Formula & Symmetry & System & Method & Remark & Harmonic vibrational wavenumber [cm-1] \\
\hline
monoclinic HfO2 & P21/c, #14 & Ca(Hf)-S(O), charge +4, at a 3-fold site of O, C1 symmetry, local vibrational mode: the 3rd highest of 3 & PBEsol at r2SCAN's lattice & its lab check passed, but had no case like this; the structure may be metastable in r2SCAN; may lie within the host's longitudinal optical band & 802 \\